DFT results

When Li2Sr2Mg2SiTe3 (P-3m1) is calculated with r2SCAN meta-GGA, the E_f is -1.21 eV atom⁻¹.
We ran r2SCAN+rVV10 on SnCdCu2Te3S (Cm, no. 8) and found that its shear modulus G is 21 GPa and its modulus of elasticity is 56 GPa.
When Y3Ni2RhSb3 (P3m1) is calculated with r2SCAN meta-GGA, the calculated band-gap energy is 0.00 eV.
When Ti13Si3B20 (P-6m2) is calculated with DFT (PBEsol), the ρ is 4.47 g/cm3, the energy above the lowest-energy combination of other phases is 34 meV per atom and the DOS at the Fermi level is 0.18 per eV per atom.